First-principles data

At the PBE level, a neutral Ge vacancy in GeSe2 [I-42d] (24-atom cell) shows a mean outward relaxation of the nearest neighbours around the defect of -0.655 Å and a maximum host-atom displacement Δr_max of 0.909 Å.

At the PBEsol level, a neutral oxygen vacancy defect (Vac_O) (3-fold site) in lanthanum yttrium oxide [P3m1] (simulation box of 30 atoms) shows a mean outward relaxation of the nearest neighbours around the defect of 0.074 Å and a maximum host-atom displacement Δr_max of 0.454 Å.